Simulation summary

[r²SCAN] La4Sn2Sb in I-42d: La–Sn nearest-neighbor distance = 3.24 Å, La–Sb nearest-neighbor distance = 3.26 Å